When triclinic Cr1 N1 O5 Ti2 V1 in P1 is calculated with DFT (r2SCAN), the net magnetic moment μ is 0.00 μB/atom. We ran DFT (r2SCAN) on monoclinic Ba2 La1 Nb1 O6 in P21/c and found that its net magnetic moment μ is 0.00 μB/atom.